Calculated properties

DFT (r2SCAN) gives Hf2NiSi2 (C2/m) (+2.4% biaxial strain in the (001) plane) a DOS near E_F (about ±0.2 eV) of 0.442 states/eV per atom, an elastic strain energy of 14.18 meV/atom and a mean in-plane normal stress in the tension-positive convention of 6.299 GPa.

mBEEF gives C2GeSi7 (Imm2) (at 1.5 GPa) a DOS near E_F (about ±0.2 eV) of 0.079 states/eV per atom.